First-principles data

r2SCAN+rVV10 with HSE06 band edges run on tetragonal SnO (001)/orthorhombic BaSiN2 (010) interface finished: valence-band edge of SnO above that of BaSiN2 = 0.0695 eV, conduction-band edge of SnO above that of BaSiN2 = -3.83 eV